DFT results

W2Co6AlCu3 (I4mm) | HSE06 (remark: doubtful: the cell isn't fully relaxed) | calculated bandgap energy: 0.00 eV
half-Heusler TiPtGe (F-43m) | LDA | calculated bandgap energy: 0.87 eV
Zr2TaNbGe2 (Immm, #71) | HSE06 | calculated bandgap energy: 0.00 eV
Ga2Al3P3As2 (Imm2, #44), under an applied pressure of 1 GPa | RS-DDH | calculated bandgap energy: 2.11 eV